RhCoMg2Si in Pmc21 | HSE06 | computed band gap: 0.00 eV
AuCuCs2Br6 in I4/mmm, (100) surface, 15.1 Å thin film | HSE06 | computed band gap: 1.63 eV
VNaCs2O4 in P21/m, (010) surface, 12.3 Å thin film | HSE03+SOC | computed band gap: 4.80 eV
RhRuHf2 in Fm-3m, (110) surface, 4.6 Å thin film | HSE06 | computed band gap: 0.00 eV